We ran HSE06 (relaxed in HSE06) on the O-site N dopant in a-InGaZnO4 (270 K/ps quench) (O site, original bond lengths 1.82 Å (Ga), 2.13 Å (In), 2.18 Å (In)) (remark: a learned potential made the glass; not checked against measurements, and a related check on crystals missed; one site in one model) and found that its effective correlation energy U is 0.53 eV.
When V_N near the interfaces of SiO2 on polar-terminated GaN (1.3 Å inside GaN from its Ga-polar (0001) interface with SiO2 (interface 1), bonded to 4 Ga) is calculated with r²SCAN (remark: one site in one model; the defect moves or rebonds away from this site; includes a wider rearrangement of the stack; not converged with the cell's size; the same calculation in HSE06 missed its lab check), the effective correlation energy U (charge +2) is -0.47 eV and the effective correlation energy U (charge +1) is 1.12 eV.
We ran DD-PBE0 on O interstitial in amorphous Ga-Zn-O (Ga:Zn = 5:1) (peroxide site, bond lengths at q = 0: O(1)–Ga 1.88 Å, O(1)–Zn 2.33 Å, O(2)–Ga 1.96 Å, O(2)–Zn 2.05 Å) (remark: a learned potential made the glass; not checked against measurements, and a related check on crystals missed; a single hole may be bound too weakly; one site in one model) and found that its effective correlation energy U is -0.89 eV.
When interstitial H near the interface of Si3N4 on Si(001) (0.5 Å into the Si from interface 1, bonded to 1 N at charge +1, bonded to 1 Si at charge -1) is calculated with HISS (remark: one site in one model; the H stays a proton, with its electrons on the stack's own atoms; its depth differs with its charge; the same calculation in HSE06 missed its lab check), the effective correlation energy U (charge 0) is -0.37 eV.
When a single N-for-O substitution in an amorphous oxide with cation composition In:Ga:Zn = 10:1:1 (O site, d(O–In) = 2.11, 2.18, 2.20, 2.44 Å in the pristine structure) is calculated with r²SCAN (remark: a learned potential made the glass; not checked against measurements, and a related check on crystals missed; a single hole may be bound too weakly; one site in one model), the effective correlation energy U is -0.44 eV.
We ran HSE06 on V_O near the a-Al2O3/a-In3GaZn2O8 interface (distance to interface 1 = 5.4 Å, in a-In3GaZn2O8, nearest neighbors 3 × In, 1 × Zn) (remark: one site in one model; a nearby site is lower; a lower state of another sort isn't counted; not converged with the cell's size; a charge may be bound only by the small cell; a lower structure may be missing; this method missed its lab check) and found that its effective correlation energy U (charge +1) is -0.12 eV.
We ran HISS on substitutional N on the O site in amorphous In-Zn-O (In:Zn = 1:5) (O site, first shell in the undefected cell: 2 Zn at 2.00, 2.11 Å + 2 In at 2.15, 2.21 Å) (remark: a learned potential made the glass; not checked against measurements, and a related check on crystals missed; a single hole may be bound too weakly; one site in one model) and found that its effective correlation energy U is 0.08 eV.
We ran HSE06 (relaxed in HSE06) on O interstitial in amorphous In-Ga-O (In:Ga = 1:5) (site optimized at q = 0 to a peroxide unit, with Ga neighbors 1.99 and 2.07 Å from one O and 1.88 and 2.34 Å from the other) (remark: a learned potential made the glass; not checked against measurements, and a related check on crystals missed; one site in one model; a lower form of another sort isn't counted) and found that its effective correlation energy U is -0.47 eV.
When H_i near the SiO2/4H-SiC interface on the polar c-plane faces (2.0 Å into the amorphous SiO2 from interface 2, the C face, (000-1), of 4H-SiC against SiO2, bonded to 1 O at charge +1, bonded to 1 C at charge -1) is calculated with HISS (remark: one site in one model; the H stays a proton, with its electrons on the stack's own atoms; its depth differs with its charge; the same calculation in HSE06 missed its lab check), the effective correlation energy U (charge 0) is 0.05 eV.
When O interstitial in amorphous In-Ga-Zn-O (In:Ga:Zn = 3:1:1) (site forming a peroxide in charge state 0, one O bonded to Ga (1.97 Å) and In (2.19 Å), the other to Zn (2.01 Å) and In (2.20 Å)) is calculated with HSE06 (remark: a learned potential made the glass; not checked against measurements, and a related check on crystals missed; a single hole may be bound too weakly; one site in one model; a lower form of another sort isn't counted), the effective correlation energy U is -1.40 eV.
We ran HSE06 on interstitial O near the a-HfO2/a-SiO2 interface (1.8 Å into the amorphous HfO2 from interface 2, bonded to 4 Hf at charge +2, bonded to 2 Hf + 1 Si at charge -2) (remark: one site in one model; includes a wider rearrangement of the stack; the defect moves or rebonds away from this site; not converged with the cell's size; its depth differs with its charge; this method missed its lab check) and found that its effective correlation energy U (charge -1) is -1.02 eV.
When V_O near the a-HfO2/a-InGaZn4O7 interface (distance to interface 1 = 4.0 Å, in a-InGaZn4O7, nearest neighbors 1 × In, 3 × Zn) is calculated with r²SCAN (remark: one site in one model; a nearby site is lower; a lower state of another sort isn't counted; not converged with the cell's size; a lower structure may be missing; the same calculation in HSE06 missed its lab check), the effective correlation energy U (charge +1) is -0.83 eV.
We ran HSE06 (relaxed in HSE06) on interstitial O in amorphous In-Ga oxide (In:Ga = 1:2) (at a site where it rests at charge 0 as a peroxide ion, with O bonded to Ga at 1.95 Å, In at 2.31 Å, In at 2.54 Å, and O bonded to In at 2.19 Å, In at 2.22 Å, In at 2.49 Å) (remark: a learned potential made the glass; not checked against measurements, and a related check on crystals missed; one site in one model) and found that its effective correlation energy U is 0.12 eV.
We ran HISS on V_O near the orthorhombic Hf0.5Zr0.5O2(100)/amorphous SiO2 interface (site bonded to 1 Hf and 2 Zr, 1.8 Å on the orthorhombic Hf0.5Zr0.5O2 side of interface 2) (remark: one site in one model; not converged with the cell's size; the same calculation in HSE06 missed its lab check) and found that its effective correlation energy U (charge +1) is 0.26 eV.
When substitutional N on the O site in amorphous In-Zn-O (In:Zn = 1:3) (O site originally coordinated by three Zn at 1.95, 1.99 and 2.04 Å and one In at 2.08 Å) is calculated with r²SCAN (remark: a learned potential made the glass; not checked against measurements, and a related check on crystals missed; a single hole may be bound too weakly; one site in one model; may include the glass's own relaxation), the effective correlation energy U is 0.07 eV.
We ran TASK on an O vacancy defect near the interface of an amorphous Al2O3 film with a β-Ga2O3(-201) substrate (3.1 Å into the β-Ga2O3 from interface 2, at a site bonded to 3 Ga) (remark: one site in one model; the same calculation in HSE06 missed its lab check) and found that its effective correlation energy U (charge +1) is -0.21 eV.
We ran r²SCAN on H_i near the pseudomorphic Si0.5Ge0.5/Si(001) interface (d = 1.4 Å into Si from interface 1, 2-fold Si coordination for q = +1, 1-fold for q = -1) (remark: one site in one model; the same calculation in HSE06 missed its lab check) and found that its effective correlation energy U (charge 0) is -0.33 eV.
We ran HSE06 on V_O near the a-ZrO2/a-Al2O3 interface (distance to interface 2 = 1.7 Å, in a-ZrO2, nearest neighbors 1 × Al, 2 × Zr) (remark: one site in one model; a nearby site is lower; a lower state of another sort isn't counted; includes a wider rearrangement of the stack; the carrier is trapped on other atoms nearby; not converged with the cell's size; a lower structure may be missing; this method missed its lab check) and found that its effective correlation energy U (charge +1) is 0.79 eV.
We ran DD-PBE0 on a single N-for-O substitution in an amorphous oxide with cation composition In:Ga:Zn = 2:2:1 (O site originally coordinated by two Ga at 1.82 and 1.86 Å and one Zn at 1.95 Å) (remark: a learned potential made the glass; not checked against measurements, and a related check on crystals missed; a single hole may be bound too weakly; one site in one model) and found that its effective correlation energy U is 0.91 eV.
When a vacant O site near the interface of SiO2 on the (110) surface of Si0.75Ge0.25 strained to Si (distance to interface 2 = 4.7 Å, in a-SiO2, Si coordination number 2) is calculated with r²SCAN (remark: one site in one model; the same calculation in HSE06 missed its lab check), the effective correlation energy U (charge +1) is -2.90 eV.
When interstitial O near the interface of amorphous Al2O3 on amorphous InGaZn4O7 (5.4 Å into the amorphous Al2O3 from interface 2, bonded to 1 O at charge +2, bonded to 4 Al at charge -2) is calculated with HISS (remark: one site in one model; the defect moves or rebonds away from this site; not converged with the cell's size; its depth differs with its charge; the same calculation in HSE06 missed its lab check), the effective correlation energy U (charge -1) is -1.98 eV.
We ran TASK on V_O near the orthorhombic Hf0.5Zr0.5O2(100)/amorphous Al2O3 interface (site in the amorphous Al2O3 film, 0.0 Å off interface 1, bonds to 2 aluminum, 1 hafnium and 1 zirconium) (remark: one site in one model; a lower structure may be missing; the same calculation in HSE06 missed its lab check) and found that its effective correlation energy U (charge +1) is 0.22 eV.
We ran HSE06 (relaxed in HSE06) on N on O's site in amorphous In-Zn oxide (In:Zn = 2:1) (at an O site originally bonded to In at 2.09 Å, In at 2.09 Å, In at 2.12 Å) (remark: a learned potential made the glass; not checked against measurements, and a related check on crystals missed; one site in one model; includes a lasting rearrangement of the glass) and found that its effective correlation energy U is -0.30 eV.
When an O vacancy near the interface of HfO2/SiO2 on Si(001) (2.6 Å into the amorphous SiO2 from interface 3, the second interface of SiO2 with HfO2, at a site bonded to 1 Hf + 1 Si) is calculated with TASK (remark: one site in one model; the same calculation in HSE06 missed its lab check), the effective correlation energy U (charge +1) is 0.15 eV.
When molecular O2 trapped interstitially in an amorphous In/Ga/Zn oxide, In:Ga:Zn = 4:1:1 (site next to a void, relaxing at q = 0 to triplet O2 with one O–In bond of 2.48 Å and no metal bond on the other O) is calculated with DD-PBE0 (remark: a learned potential made the glass; not checked against measurements, and a related check on crystals missed; one site in one model; includes a lasting rearrangement of the glass), the effective correlation energy U is 0.36 eV.
When a single N-for-O substitution in an amorphous oxide with cation composition In:Ga:Zn = 1:4:1 (O site, originally CN = 3 with r(O–Ga) = 1.81, 1.93, 1.94 Å) is calculated with HSE06 (relaxed in HSE06) (remark: a learned potential made the glass; not checked against measurements, and a related check on crystals missed; one site in one model; includes a lasting rearrangement of the glass), the effective correlation energy U is -0.66 eV.
We ran DD-PBE0 on O interstitial in amorphous In-Ga-Zn-O (In:Ga:Zn = 5:1:6) (at a site where it rests at charge 0 as a peroxide ion, with O bonded to In at 2.20 Å, In at 2.28 Å, In at 2.55 Å, and O bonded to In at 2.23 Å, In at 2.28 Å, Zn at 2.40 Å) (remark: a learned potential made the glass; not checked against measurements, and a related check on crystals missed; a single hole may be bound too weakly; one site in one model; includes a lasting rearrangement of the glass) and found that its effective correlation energy U is -1.50 eV.
When an O vacancy in the near-interface region of amorphous HfO2 on a single WSe2 layer (distance to interface 2 = 4.2 Å, in a-HfO2, Hf coordination number 3) is calculated with TASK (remark: one site in one model; a nearby site is lower; a lower state of another sort isn't counted; not converged with the cell's size; a lower structure may be missing; the same calculation in HSE06 missed its lab check), the effective correlation energy U (charge +1) is -0.02 eV.
We ran HSE06 on near-interfacial O_i defect in a SiO2/Si3N4 stack (0.5 Å from interface 1 in a-Si3N4, bonded to 2 Si for q = +1 and to 2 Si for q = -2) (remark: one site in one model; the defect moves or rebonds away from this site; its depth differs with its charge; this method missed its lab check) and found that its effective correlation energy U (charge 0) is 1.35 eV and its effective correlation energy U (charge -1) is 0.21 eV.
We ran HSE06 on Si dangling bond back-bonded to two N and one O near the Si4O5N2/Si(001) interface (1.9 Å from interface 1 on the amorphous Si4O5N2 side) (remark: one site in one model; this method missed its lab check) and found that its effective correlation energy U (charge 0) is 0.47 eV.
We ran r²SCAN on a single N-for-O substitution in an amorphous oxide with cation composition In:Ga:Zn = 1:2:1 (oxygen site, original nearest neighbors: Ga 1.85 Å, Zn 1.94 Å, In 2.27 Å) (remark: a learned potential made the glass; not checked against measurements, and a related check on crystals missed; a single hole may be bound too weakly; one site in one model) and found that its effective correlation energy U is 1.14 eV.
When V_O near the a-ZrO2/a-SiO2 interface (distance to interface 1 = 3.1 Å, in a-SiO2, Si coordination number 2) is calculated with HISS (remark: one site in one model; the same calculation in HSE06 missed its lab check), the effective correlation energy U (charge +1) is -1.13 eV.